In<sub>2</sub>Al<sub>3</sub>GaAs<sub>4</sub>P<sub>2</sub> (No. 8) (external pressure of 4 GPa) was studied in GFN1-xTB (tight binding), where its lowest Γ-point phonon frequency excluding acoustic modes (imaginary reported as negative) equals -41.72 cm^-1. K<sub>2</sub>MgGeTe<sub>4</sub> (No. 121) was studied in r²SCAN, where its lowest Γ-point phonon frequency excluding acoustic modes (imaginary reported as negative) equals 56.69 cm^-1.